Calculated properties

r²SCAN predicts that TiGeSi in P2, monoclinic (pressurized to 8 GPa) has a volume of 14 Å³/atom.
PET-OMAD-S (machine-learned potential) predicts that Ga2Al4NAs5 in P3m1 (remark: without LO-TO splitting) has a highest zone-center phonon frequency of 697 cm-1.
PBE gives ordered Ge0.5Si0.5O2 in Cc, monoclinic (remark: doubtful) a hole mass (harmonic mean over directions) of 3.499 m_e.
WC gives γ-titanium monohydride in P4_2/mmc, tetragonal (remark: without LO-TO splitting) a highest zone-center phonon frequency of 1463 cm-1.